α-GaN, Hg$_{\mathrm{Ga}}$ by r²SCAN => Bader charge of the Hg atom (defect charge 0) 0.72 e, Bader charge of the Hg atom (defect charge -1) 0.65 e